{"compound": "hydroxylated (-111) surface of monoclinic HfO2, with 2.3 terminal and 2.3 bridging OH per nm²", "system": "one impact of a neutral 25 eV Ar atom, incident along the normal, aimed at a point 0.1 Å from the highest Hf atom, on a line that passes 1.78 Å from O 0.7 Å below the top and 0.10 Å from Hf 1.7 Å below the top, slab at 0 K, at the moment of the greatest force on the projectile", "method": "r2SCAN molecular dynamics", "remark": "one trajectory, not a mean", "total force on the impinging particle [eV/Å]": 73.5, "rNN(projectile–Hf) [Å]": 1.57, "signed depth of the projectile from the uppermost host atom (positive downward) [Å]": 0.20}